Simulation summary

r2SCAN meta-GGA run on CaV2O6 (C2/m, no. 12) finished: absolute Raman efficiency of the dominant line in the 120–400 cm⁻¹ window = 534.9 10⁻⁹ per cm and steradian, total Raman scattering efficiency in the 120–400 cm⁻¹ range (excluding LO modes) = 1258.6 10⁻⁹ per cm and steradian